Task: estimate the r²SCAN ΔSCF result for an O atom (neighbours Ga at 1.97 Å (which has 4 O), Ga at 1.99 Å (4 O), Ga at 2.02 Å (4 O), Zn at 2.20 Å (5 O); 2.43 Å from the defect) at an O vacancy (charge +2; the missing O was bonded to 1 Ga and 2 Zn; nearest metals Zn at 1.9 Å, Ga at 2.1 Å, Zn at 2.6 Å, Zn at 2.8 Å and Zn at 3.3 Å) in a-InGaZnO4 (remark: not checked against measurements; a learned potential made the glass; without the cell's charged background, about 0.2 eV higher per unit of positive charge).
Answer: O 1s BE shift vs. mean O BE of the defect-free film 0.87 eV

Q: What does HSE06 ΔSCF give for an O atom (bonded to 1 Al at 1.90 Å and 2 In at 2.00 to 2.10 Å; 2.8 Å from the defect's centre; 0.6 Å into the amorphous In3GaZn2O8 from the interface) at an O vacancy with added F (charge +1; 2.6 Å into the amorphous In3GaZn2O8 from the interface) in a stack of bilayer of a-Al2O3 on top of a-In3GaZn2O8 (remark: atoms' shifts narrowly missed their lab check; one small model of the interface)?
A: The XPS binding-energy shift of O 1s from the same atom's defect-free value is 0.70 eV.

Task: estimate the HSE06 ΔSCF on r²SCAN geometries result for the Si_Hf-V_O associate in monoclinic hafnium(IV) oxide (P21/c) (charge +2, on the O site with 3 Hf at 2.04 to 2.14 Å and the O site with 4 Hf at 2.14 to 2.25 Å, atom: O with 1 Si at 1.70 Å and 2 Hf at 2.14 to 2.66 Å, part of the defect) (remark: such values missed their lab check).
Answer: O 1s binding energy minus its site-averaged value in the defect-free lattice 1.21 eV

Q: What does PBEsol ΔSCF on r²SCAN geometries give for the Ge_C-O_C associate in diamond (carbon) (charge 0, atom: O with 2 C at 1.41 Å and 1 Ge at 1.76 Å, part of the defect) (remark: such values missed their lab check)?
A: The O 1s BE shift referenced to the O_i defect with charge 0 is 1.22 eV.

Task: estimate the HSE06 ΔSCF on r²SCAN geometries result for N on O's site next to a vacancy of O in cubic Y2O3 (Ia-3) (charge +1, atom: O with 4 Y at 2.23 to 2.40 Å, 2.8 Å from the defect) (remark: such values missed their lab check).
Answer: O 1s core-level shift relative to the perfect crystal 0.56 eV

Task: estimate the PBEsol ΔSCF on HSE06 geometries result for an O atom (bonded to 2 Si at 1.60 to 1.67 Å with an angle of 148°; 3.4 Å from the defect's centre; 1.6 Å into the amorphous SiO2 from the interface at the C face (000-1) of 4H-SiC) at interstitial C (charge -1; spin moment 1 μB; 0.4 Å into the amorphous SiO2 from the interface at the C face (000-1) of 4H-SiC) in a stack of SiO2 on 4H-SiC(0001) and (000-1) (model 3) (remark: atoms' shifts narrowly missed their lab check; one small model of the interface; the mean of any spin-split line; a lower structure may be missing).
Answer: O 1s core-level shift with respect to the mean binding energy in the interior of a-SiO2 without the defect -1.81 eV

Task: estimate the r²SCAN ΔSCF on r²SCAN+rVV10 geometries result for an O atom (in OH; bonded to H, and to 2 Al and Ni of the surface; one of 2 alike) of reacted H2O2 (split into 2 × OH (on Al and Ni)) on clean (110) surface of NiAl (at a coverage of 1.08/nm²) (remark: not checked against measurements; other products may be lower).
Answer: O 1s XPS chemical shift with respect to O bonded to H and O in H2O2 gas, with the work function of the surface before adsorption added -3.38 eV, initial-state part of the O 1s shift (relative to O bonded to H and O in gaseous H2O2, after adding the adsorbate-free surface's work function) 0.66 eV and final-state (screening) part of the O 1s shift (relative to O bonded to H and O in gaseous H2O2, after adding the adsorbate-free surface's work function) -4.04 eV

Q: What does LAK ΔSCF on r²SCAN geometries give for an O atom (of a hydroxyl; neighbours In at 2.18 Å (which has 6 O), In at 2.24 Å (6 O), In at 2.61 Å (5 O); H at 0.975 Å; 0.97 Å from the defect) at interstitial H (charge -1; as a hydroxyl; nearest metals In at 2.4 Å, In at 2.5 Å, Ga at 2.8 Å, In at 2.9 Å and In at 3.0 Å) in amorphous In-Ga-O with In:Ga = 1:1 (remark: a learned potential made the glass; it may ionize in a larger cell; metals trap two of the electrons, and in HSE06 such forms are almost never as stable as charge +1; includes a lasting rearrangement of the glass; without the cell's charged background, about 0.2 eV higher per unit of positive charge)?
A: The O 1s BE shift vs. mean O BE of the defect-free film is 0.89 eV.

Task: estimate the HSE06 ΔSCF on r²SCAN geometries result for the point defect Hg_Si in quartz (silicon(IV) oxide) (P3221) (charge -2, atom: O with 1 Si at 1.56 Å and 1 Hg at 2.25 Å, 2.2 Å from the defect) (remark: such values missed their lab check).
Answer: O 1s core-level shift relative to the perfect crystal -4.75 eV

Q: What does LAK ΔSCF on r²SCAN geometries give for an O atom (of a hydroxyl; neighbours Zn at 2.08 Å (which has 4 O), Zn at 2.08 Å (4 O), Zn at 2.23 Å (4 O); H at 0.971 Å; 0.97 Å from the defect) at interstitial H (charge +1; as a hydroxyl; nearest metals Zn at 2.5 Å, Zn at 2.6 Å, Zn at 2.6 Å, Zn at 2.7 Å and Zn at 2.7 Å) in amorphous In-Zn-O with In:Zn = 1:1 (remark: a learned potential made the glass; the structure isn't a minimum in HSE06; includes a lasting rearrangement of the glass; without the cell's charged background, about 0.2 eV higher per unit of positive charge)?
A: The O 1s BE shift vs. mean O BE of the defect-free film is 2.15 eV.

Task: estimate the HSE06 ΔSCF on r²SCAN geometries result for an O atom (neighbours Zn at 2.10 Å (which has 4 O), In at 2.13 Å (5 O), In at 2.15 Å (6 O), In at 2.21 Å (6 O)) in amorphous In-Zn oxide (In:Zn = 2:1) (defect-free, quenched sample 2) (remark: not checked against measurements; a learned potential made the glass).
Answer: O 1s BE shift vs. mean O BE of the defect-free film 0.25 eV

Q: What does PBEsol ΔSCF on r²SCAN geometries give for the V_O-V_Si associate in ZrSiO4 (zirconium(IV) silicate) (I41/amd) (charge -2, atom: O with 2 Zr at 1.97 to 1.98 Å, 1.8 Å from the defect) (remark: such values missed their lab check)?
A: The O 1s core-level shift relative to the perfect crystal is -2.25 eV.

Task: estimate the PBEsol ΔSCF on r²SCAN+rVV10 geometries result for an O atom (bonded to C, and to Al and Ru of the surface) of intact adsorbed HCHO on bare RuAl(110) (coverage 1.00 per nm²) (remark: not checked against measurements).
Answer: ΔEB(O 1s) relative to C-bonded O in HCHO gas with the surface's pre-adsorption work function added -3.50 eV

Task: estimate the RPBE ΔSCF on r²SCAN+rVV10 geometries result for an O atom (bonded to C and Si, and to Ir of the surface) of intact adsorbed SiMe3(OMe) on Ir(111) slab with a p(2×2) array of O adatoms in threefold fcc positions (¼ monolayer) (at a coverage of 0.98/nm²) (remark: not checked against measurements; a bond of the surface opens).
Answer: core-level O 1s binding-energy shift (relative to O bonded to C and Si in gaseous SiMe3(OMe), after adding the adsorbate-free surface's work function) -0.30 eV

Task: estimate the HSE06 ΔSCF result for an O atom (bonded to 1 Si at 1.63 Å, 1 Hf at 2.17 Å and 1 Zr at 2.18 Å; 0.1 Å into the amorphous SiO2 from the interface) in a stack of o-phase Hf0.5Zr0.5O2(100) on an amorphous SiO2 layer (remark: atoms' shifts narrowly missed their lab check; one small model of the interface; the alloy is an ordered stand-in; includes this model's interface dipole).
Answer: O 1s binding energy shift with respect to the average peak position within the orthorhombic Hf0.5Zr0.5O2 0.44 eV

Task: estimate the PBEsol ΔSCF on HSE06 geometries result for an O atom (bonded to 2 Si at 1.59 Å with an angle of 146°; 1.9 Å into the amorphous SiO2 from the SiO2/HfO2 interface nearest the channel's upper face) in a stack of HfO2/SiO2 on Si(110) (remark: atoms' shifts narrowly missed their lab check; one small model of the interface).
Answer: O 1s CLS (ref. mean BE inside a-SiO2 on the upper channel surface) 0.32 eV, O 1s initial-state shift with respect to the average binding energy in the interior of the amorphous SiO2 on top of the channel 0.14 eV and core-hole screening component of the oxygen 1s XPS shift from the mean peak position inside the amorphous SiO2 covering the channel's top face 0.18 eV

Task: estimate the HSE06 ΔSCF result for an O atom (bonded to 2 Si at 1.64 Å with an angle of 157°; 1.6 Å from the defect's centre; 0.2 Å into the Si from the interface) at a Si dangling bond (backed by two Si and one O) (charge 0; spin moment 1 μB; 0.6 Å into the Si from the interface) in a stack of HfO2/Si(001) stack (remark: atoms' shifts narrowly missed their lab check; one small model of the interface; the mean of any spin-split line).
Answer: XPS binding-energy shift of O 1s from the same atom's defect-free value -0.10 eV

Task: estimate the LAK ΔSCF on r²SCAN geometries result for an O atom (of a hydroxyl; neighbours Zn at 1.96 Å (which has 4 O), Zn at 1.96 Å (5 O); H at 0.974 Å; 0.97 Å from the defect) at interstitial H (charge -1; as a hydroxyl; nearest metals Zn at 2.4 Å, Zn at 2.4 Å, Zn at 2.6 Å, Zn at 2.7 Å and In at 2.7 Å) in amorphous phase of In-Ga-Zn-O with 1:3:6 cation stoichiometry (remark: a learned potential made the glass; it may ionize in a larger cell; metals trap two of the electrons, and in HSE06 such forms are almost never as stable as charge +1; without the cell's charged background, about 0.2 eV higher per unit of positive charge).
Answer: O 1s BE shift vs. mean O BE of the defect-free film 0.90 eV

Task: estimate the HSE06 ΔSCF on r²SCAN geometries result for the O_As-H_i associate in zinc blende gallium monoarsenide (charge +2, atom: O with 1 H at 0.98 Å and 2 Ga at 2.05 to 2.06 Å, part of the defect) (remark: such values missed their lab check; one k-point can split like atoms by about 0.3 eV).
Answer: ΔEB(O 1s) relative to O_As (q = +1) 1.69 eV

Q: What does PBEsol ΔSCF on r²SCAN geometries give for the B_Ga-O_N associate in wurtzite gallium mononitride (P63mc) (charge +1, atom: O with 3 Ga at 1.92 to 1.93 Å, part of the defect) (remark: such values missed their lab check)?
A: The ΔEB(O 1s) relative to O_N (q = +1) is -0.82 eV.

Task: estimate the HSE06 ΔSCF on r²SCAN geometries result for an O atom (neighbours In at 2.17 Å (which has 6 O), In at 2.20 Å (6 O), In at 2.22 Å (5 O), In at 2.35 Å (6 O); 3.88 Å from the defect) at an O vacancy holding one H (charge +1; as H on metal; the missing O was bonded to 4 In; nearest metals In at 2.0 Å, In at 2.1 Å, In at 2.2 Å, In at 2.8 Å and In at 3.7 Å) in amorphous phase of In-Ga-Zn-O with 4:1:1 cation stoichiometry (remark: not checked against measurements; a learned potential made the glass; without the cell's charged background, about 0.2 eV higher per unit of positive charge).
Answer: O 1s BE shift vs. mean O BE of the defect-free film 0.01 eV

Q: What does r²SCAN ΔSCF on HSE06 geometries give for an O atom (bonded to 2 Zn at 1.85 to 1.89 Å and 1 In at 2.01 Å; 2.8 Å from the defect's centre; 0.2 Å into the amorphous InGaZnO4 from the interface) at an O vacancy with added F (charge +1; 2.6 Å into the amorphous InGaZnO4 from the interface) in a stack of bilayer of a-HfO2 on top of a-InGaZnO4 (remark: atoms' shifts narrowly missed their lab check; one small model of the interface; includes a wider rearrangement of the stack)?
A: The O 1s core-level shift with respect to the mean binding energy in the interior of a-InGaZnO4 without the defect is -0.37 eV.

Q: What does PBEsol ΔSCF on r²SCAN geometries give for the point defect Al_Zr in ordered Hf0.5Zr0.5O2 (Pc) (polar orthorhombic phase, Hf and Zr in alternate (001) planes, charge -1, atom: O with 1 Al at 2.04 Å, 2 Hf at 2.09 to 2.22 Å and 1 Zr at 2.37 Å, 2.0 Å from the defect) (remark: such values missed their lab check)?
A: The O 1s BE shift referenced to the same crystallographic site in the pristine host is -0.47 eV and the O 1s binding energy minus its site-averaged value in the defect-free lattice is -0.25 eV.

Q: What does r²SCAN ΔSCF give for the O_S-P_S associate in 2H-moly disulfide (2H polytype, at the measured lattice, charge -1, atom: O with 3 Mo at 2.06 Å, part of the defect) (remark: such values missed their lab check)?
A: The ΔEB(O 1s) relative to O_S (q = 0) is -0.48 eV, the O 1s BE shift due to initial-state effects, relative to the O-on-S defect at q = 0 is -0.48 eV and the final-state screening term in ΔEB(O 1s) relative to O_S(q = 0) is 0.00 eV.

Task: estimate the r²SCAN ΔSCF result for the point defect Se_O in corundum (aluminum(III) oxide) (charge 0, atom: O with 4 Al at 1.77 to 2.06 Å, 3.9 Å from the defect) (remark: such values missed their lab check).
Answer: O 1s core-level shift relative to the perfect crystal 0.40 eV, initial-state component of the oxygen 1s XPS chemical shift, referenced to the defect-free host 0.33 eV and final-state term of the O 1s CLS (referenced to the defect-free bulk) 0.07 eV

Q: What does HSE06 ΔSCF give for an O atom (bonded to 1 Al at 1.70 Å and 1 Hf at 1.90 Å with an angle of 147°; 1.5 Å from the defect's centre; 0.4 Å into the amorphous Al2O3 from the interface) at an O vacancy (charge +2; 0.5 Å into the amorphous Al2O3 from the interface) in a stack of bilayer of a-HfO2 on top of a-Al2O3 (remark: atoms' shifts narrowly missed their lab check; one small model of the interface; includes a wider rearrangement of the stack)?
A: The XPS binding-energy shift of O 1s from the same atom's defect-free value is -0.11 eV.

Q: What does r²SCAN ΔSCF on HSE06 geometries give for an O atom (bonded to 2 Zn at 2.02 to 2.12 Å, 1 Hf at 2.10 Å and 1 In at 2.34 Å; 2.7 Å from the defect's centre; 1.0 Å into the amorphous InGaZn4O7 from the interface) at an O vacancy with added F (charge +1; 0.3 Å into the amorphous InGaZn4O7 from the interface) in a stack of bilayer of a-HfO2 on top of a-InGaZn4O7 (remark: atoms' shifts narrowly missed their lab check; one small model of the interface)?
A: The XPS binding-energy shift of O 1s from the same atom's defect-free value is 0.47 eV.

Q: What does PBEsol ΔSCF on r²SCAN geometries give for Al on Zn's site next to Na on Zn's site in wurtzite ZnO (P63mc) (charge 0, atom: O with 1 Al at 1.75 Å, 2 Zn at 1.98 to 1.99 Å and 1 Na at 2.23 Å, 1.7 Å from the defect) (remark: such values missed their lab check)?
A: The O 1s core-level shift relative to the perfect crystal is 0.05 eV.

Task: estimate the r²SCAN ΔSCF result for an O atom (of a hydroxyl; neighbours Zn at 1.93 Å (which has 4 O), Zn at 2.05 Å (5 O), Zn at 2.06 Å (4 O); H at 0.984 Å; 0.98 Å from the defect) at interstitial H (charge +1; as a hydroxyl; nearest metals Zn at 2.3 Å, Zn at 2.6 Å, Zn at 2.6 Å, In at 2.7 Å and In at 2.8 Å) in amorphous phase of In-Ga-Zn-O with 1:1:2 cation stoichiometry (remark: a learned potential made the glass; without the cell's charged background, about 0.2 eV higher per unit of positive charge).
Answer: O 1s BE shift vs. mean O BE of the defect-free film 1.28 eV

Q: What does LAK ΔSCF on r²SCAN geometries give for an O atom (neighbours Ga at 1.86 Å (which has 3 O), Zn at 1.89 Å (4 O), In at 2.12 Å (5 O); 2.38 Å from the defect) at an O vacancy holding one H (charge -1; as H on metal; the missing O was bonded to 2 In and 1 Ga; nearest metals In at 2.0 Å, In at 2.3 Å, Ga at 2.4 Å, Ga at 3.0 Å and Zn at 3.5 Å) in amorphous phase of In-Ga-Zn-O with 3:1:2 cation stoichiometry (remark: not checked against measurements; a learned potential made the glass; metals trap two of the electrons, and in HSE06 such forms are almost never as stable as charge +1; without the cell's charged background, about 0.2 eV higher per unit of positive charge)?
A: The O 1s BE shift vs. mean O BE of the defect-free film is -0.44 eV.

Task: estimate the HSE06 ΔSCF on r²SCAN geometries result for an O atom (neighbours Zn at 1.86 Å (which has 4 O), Zn at 1.91 Å (4 O), Zn at 1.98 Å (4 O); 3.08 Å from the defect) at an O vacancy holding one H (charge +1; as H on metal; the missing O was bonded to 1 In and 3 Zn; nearest metals Zn at 1.9 Å, In at 2.1 Å, Zn at 2.3 Å, Zn at 2.8 Å and Zn at 3.2 Å) in amorphous In-Zn-O with In:Zn = 1:3 (remark: not checked against measurements; a learned potential made the glass; without the cell's charged background, about 0.2 eV higher per unit of positive charge).
Answer: O 1s BE shift vs. mean O BE of the defect-free film -0.50 eV

Task: estimate the HSE06 ΔSCF on r²SCAN geometries result for an O atom (neighbours Ga at 1.92 Å (which has 4 O), In at 2.17 Å (5 O), In at 2.22 Å (6 O), In at 2.47 Å (6 O)) in amorphous In-Ga-Zn oxide (In:Ga:Zn = 1:3:2) (defect-free, quenched sample 1) (remark: not checked against measurements; a learned potential made the glass).
Answer: O 1s BE shift vs. mean O BE of the defect-free film -0.02 eV